DFT results

Crystal & Space group & Case & Method & Remark & Result \\
\hline
ordered Sc₀.₈Ga₀.₂N & Immm, orthorhombic & (010)-oriented surface, 8.9 Å film & SCAN+rVV10 & doubtful: it includes the strain energy of another functional's geometry & surface energy 1.41 J m⁻² \\
CuAu-ordered CuAlSe₂ & - & nickel-on-copper substitution, 1 in 8 & DD-r²SCANH & - & net spin magnetic moment per cell 1 Bohr magnetons; largest local spin magnetic moment μ_spin 0.869 Bohr magnetons \\
PdPb2 & - & (100) film, about 14 Å thick & DFT (LDA) & - & work function Φ 4.09 eV \\
Mn₅Ga₆ & Immm, orthorhombic & - & DFT-HSE06 & - & theoretical band gap 0.00 eV \\